First-principles data

crystal, space group, functional, calculated direct gap Eg^dir [eV]
Ag2Cu(SO4)F2, Cm, HSE06, 3.53
Ca2SnS4, Pmn21, r2SCAN+rVV10, 2.04